First-principles data

- NP2Sc6 [P2_1/c]: r2SCAN meta-GGA elastic modulus c44 90.5 GPa, elastic modulus c55 60.0 GPa, elastic modulus c66 67.1 GPa, elastic modulus c15 -9.3 GPa, elastic modulus c25 3.4 GPa, elastic modulus c35 -12.2 GPa
- Pd4Pt5Zn4 [I4/m]: r2SCAN meta-GGA Pt–Zn nearest-neighbor distance 2.61 Å, Pd–Zn nearest-neighbor distance 2.67 Å
- Br2Cs2F4Rh [I4/mmm]: r²SCAN+rVV10 Js 0.056 T
- La3Cu2In7 [Cmmm]: r2SCAN meta-GGA spectral reflectance R(λ) at 450 nm 51 %, spectral reflectance R(λ) at 550 nm 56 %, spectral reflectance R(λ) at 633 nm 58 %, spectral reflectance R(λ) at 650 nm 58 %
- BaBi4Cl2O6 [I4/mmm]: r²SCAN+rVV10 elastic modulus c11 124 GPa, elastic modulus c12 75.5 GPa, elastic modulus c13 26.2 GPa, elastic modulus c33 53.3 GPa, elastic modulus c44 22.3 GPa, elastic modulus c66 63.8 GPa
- TlCaCdBr5 [C2/c]: r²SCAN+rVV10 centroid of the occupied Br 4p PDOS (E_VBM = 0) -1.32 eV
- K4NpPu3O8 [R-3m]: r2SCAN meta-GGA valence-band separation Ev1 − Ev2 within the VBM spin channel 0.00 eV
- As3BiLa2Pd4 [P-4m2]: r2SCAN meta-GGA absorptive part ε2 of the interband dielectric function averaged from 800 to 2500 nm 29
- AgAl3Ge4Sr2 [P-4m2]: r2SCAN meta-GGA Vzz at the Sr nucleus -1.07 ×10²¹ V/m², EFG asymmetry parameter η at the Sr site 0.57, magnitude of CQ(Sr) 7.90 MHz, highest NQR transition frequency for Sr 1.28 MHz, Vzz at the Ag nucleus -2.60 ×10²¹ V/m², EFG asymmetry parameter η at the Ag site 0.00
- Th4P3N2 [C2/m]: r2SCAN meta-GGA electronic density of states N(EF) with SO coupling 0.30 per eV per atom
- InAlO3 [R-3]: r2SCAN meta-GGA Al–O nearest-neighbor distance 1.89 Å, In–O nearest-neighbor distance 2.09 Å
- PaRbS2Se [P4/mmm]: r²SCAN+rVV10 shifted to the HSE06 gap calculated optical absorption onset relative to Eg 0.02 eV, optical absorption edge at 10 μm⁻¹ (direct transitions only) 1.95 eV, optical absorption coefficient for vertical transitions at a wavelength of 589 nm 29 per μm, maximum theoretical PV efficiency for a 0.5-micrometer-thick absorber (direct absorption only) 25.1 %
- Ag5EuIn [Pnma]: r2SCAN meta-GGA magnitude of CQ(In) 99.2 MHz, highest NQR transition frequency for In 16.2 MHz
- Al3CuHf3Ni2 [P-62m]: r2SCAN meta-GGA magnitude of CQ(Ni) 9.62 MHz, highest NQR transition frequency for Ni 4.81 MHz, Vzz at the Cu nucleus 1.44 ×10²¹ V/m², EFG asymmetry parameter η at the Cu site 0.00, magnitude of CQ(Cu) 7.69 MHz, highest NQR transition frequency for Cu 3.84 MHz
- green phase BaCuO5Tm2: r2SCAN meta-GGA (remark: 4f levels left out; 4f moments left out) band gap pressure coefficient 1.2 meV/GPa, calculated band gap volume deformation potential -0.16 eV, calculated dE_g^dir/d ln V -0.14 eV, logarithmic derivative of the magnetic moment with respect to volume 0.05, bulk modulus under hydrostatic loading 141 GPa
- Cs2F6GdRb [P2_1/c]: r2SCAN meta-GGA Js 0.36 T
- CuNaS3U [Cmcm]: r2SCAN meta-GGA Js 0.18 T
- As4S3Sc8 [C2/m]: r2SCAN meta-GGA number of electrons in occupied 3d states per Sc atom 1.9, band center ε_3d − EF of occupied Sc states -2.94 eV, number of electrons in occupied 4s states per As atom 1.6, band center ε_4s − EF of occupied As states -11.55 eV, number of electrons in occupied 4p states per As atom 4.1, band center ε_4p − EF of occupied As states -3.38 eV
- CdO4V2 [I4_1/a]: r²SCAN+U shifted to the HSE06 gap optical absorption edge at 1 μm⁻¹ (direct transitions only) 2.98 eV, calculated optical absorption onset relative to Eg 0.20 eV, optical absorption edge at 10 μm⁻¹ (direct transitions only) 3.15 eV, optical absorption coefficient for vertical transitions at a wavelength of 589 nm 0.00 per μm, maximum theoretical PV efficiency for a 0.5-micrometer-thick absorber (direct absorption only) 4.5 %
- B3CoMoW2 [Cmcm]: r2SCAN meta-GGA lightness in the CIE L*a*b* color space 81, color coordinate a* -1, CIELAB b* 5, chroma (C*ab) 5
- La2I5 [P21/m]: r²SCAN+rVV10 electron effective mass 2.00 m_e
- Ca2GaGe2 [P4/mbm]: r2SCAN meta-GGA lightness in the CIE L*a*b* color space 76, color coordinate a* -1, CIELAB b* 0.00, chroma (C*ab) 1
- Ba6OPd3 [Cmc2_1]: r2SCAN meta-GGA Ba–O nearest-neighbor distance 2.50 Å, Ba–Pd nearest-neighbor distance 3.15 Å
- C24H20N2O12 [P-1]: r²SCAN+rVV10 shifted to the HSE06 gap index of refraction at 33° to the a-axis for a wavelength of 589 nm 1.57, refractive index n for 589 nm light polarised at 53° to the c axis 1.90, refractive index n at 20° from [010] (λ = 589 nm) 1.97
- CaYCuS3 [P21/m]: r²SCAN shifted to the HSE06 gap calculated optical absorption onset relative to Eg 0.85 eV, optical absorption edge at 10 μm⁻¹ (direct transitions only) 3.52 eV, optical absorption coefficient for vertical transitions at a wavelength of 589 nm 0.33 per μm, maximum theoretical PV efficiency for a 0.5-micrometer-thick absorber (direct absorption only) 10.1 %
- LaZn11Ga [C2/m]: r2SCAN meta-GGA spectral reflectance R(λ) at 450 nm 73 %, spectral reflectance R(λ) at 550 nm 75 %, spectral reflectance R(λ) at 633 nm 73 %, spectral reflectance R(λ) at 650 nm 73 %
- Al6Cu6Sr [Immm]: r2SCAN meta-GGA V/N 15 Å^3/atom
- AgS4SbSc [Imma]: r2SCAN meta-GGA shear modulus 21.5 GPa, Young modulus 58.4 GPa, Poisson's ratio ν 0.36, crystal density 4.22 g/cc, bulk modulus under hydrostatic loading 67.5 GPa, universal anisotropy index (5G_V/GR + KV/KR − 6) 0.64
- FK3Po [Pm-3m]: r²SCAN+rVV10 bulk modulus B 23 GPa
- ThPa3O8 [R-3m]: r2SCAN meta-GGA ε2^inter(0.5 eV) 9.4, ε2^inter(0.75 eV) 15, ε2^inter(1 eV) 8.7, ε2^inter(1.25 eV) 5.2, ε2^inter(1.5 eV) 3.4, ε2^inter(2 eV) 1.4
- LaNp2O9Rb3 [P-3m1]: r²SCAN+U Np–O nearest-neighbor distance 2.01 Å, La–O nearest-neighbor distance 2.40 Å, Rb–O nearest-neighbor distance 3.06 Å
- BaInIr [C2/m], 193Ir nuclear gamma resonance (NGR) spectrum: r2SCAN meta-GGA chemical isomer shift of Ir relative to iridium metal 1.06 mm/s